ZnGa2TeS3 (P2/m); HSE06, with r2SCAN's spin-orbit correction; calculated photodiode band gap 1.20 eV
α-quartz-type boron arsenate; HSE06, with r2SCAN's spin-orbit correction; calculated photodiode band gap 6.57 eV